Computed values

[HSE06] LiInSn2Br6 in R3, no. 146: calculated band gap = 2.35 eV
[r²SCAN] Cu4TiTe4 in I-42m: elastic constant (C11) = 82.7 GPa, elastic constant (C12) = 41.4 GPa, elastic constant (C13) = 43.8 GPa, elastic constant (C33) = 89.9 GPa, elastic constant (C44) = 33.4 GPa, elastic constant (C66) = 38.0 GPa
[r²SCAN] Cu2(SeO3)2·H2O in P2_1/c, no. 14: elastic constant (C11) = 90.4 GPa, elastic constant (C12) = 44.1 GPa, elastic constant (C13) = 40.5 GPa, elastic constant (C22) = 74.3 GPa, elastic constant (C23) = 30.5 GPa, elastic constant (C33) = 61.2 GPa
[r²SCAN] Ta5Mo4Mn in P4/mmm, no. 123: unscreened plasma energy of free electrons = 6.74 eV, least unscreened plasma energy over polarisations = 5.86 eV, lowest plasmon = 15.06 eV, plasmonic quality −ε1/ε2 at 633 nm = 0.04, sunlight absorbed by an opaque piece = 36 %, daylight through a 10 nm film = 23 %
[r²SCAN shifted to the HSE06 gap] Mg30ZnNbO32 in P4/mmm, no. 123: refractive index at long wavelengths = 1.74, electronic permittivity = 3.03, refractive index at 589 nm = 1.76, birefringence at long wavelengths = 0.003, birefringence at 589 nm = 0.004, onset of direct absorption at 1 per μm = 5.27 eV
[r²SCAN] CuZn2MnS4 in I-42m, no. 121: interband ε2 (0.5 eV) = 14, interband ε2 (0.75 eV) = 7.4, interband ε2 (1 eV) = 3.4, interband ε2 (1.25 eV) = 1.7, interband ε2 (1.5 eV) = 0.67, interband ε2 (2 eV) = 0.56
[r²SCAN] LaRh2Ga in Pmmn: width of hyperbolic range = 0.00 eV, mean interband ε2 from 800 to 2500 nm = 29
[r²SCAN] La2ZrPt3Ge4 in P-4m2, no. 115: field gradient Vzz (La) = 4.71 ×10²¹ V/m², field gradient's asymmetry (La) = 0.62, quadrupole coupling size (La) = 23.5 MHz, highest NQR line (La) = 4.83 MHz, field gradient Vzz (Zr) = 1.50 ×10²¹ V/m², field gradient's asymmetry (Zr) = 0.00
[r²SCAN] Ca2Al2Hf2O9 in Pbcn, no. 60: hole mass (along a) = 3.1 m_e, hole mass (along c) = 4.5 m_e, hole mass (along b) = 9.5 m_e
[r²SCAN+rVV10] C12H14CoF2N2O8 in C2/m, no. 12: hole mass (at 25° from the normal to the ab plane) = 5.2 m_e, hole mass (along b) = 17 m_e
[r²SCAN+rVV10] C18H48GeSi4 in R3, no. 146: band centre from the valence band top (filled shells, C 2p) = -3.95 eV, electrons per atom (filled shells, H 1s) = 0.7, band centre from the valence band top (filled shells, H 1s) = -4.98 eV
[r²SCAN] LaCoSb2 in P4/nmm, no. 129: log moment slope with log volume = 1.05, hydrostatic bulk modulus = 69.0 GPa